First-principles data

- ThRe2C3 [Cmmm]: DFT-r2SCAN average volume per atom 14.2 Å³ per atom
- WTe2Cl4 [Cm, monoclinic]: r²SCAN+D4 average volume per atom 29.7 Å³ per atom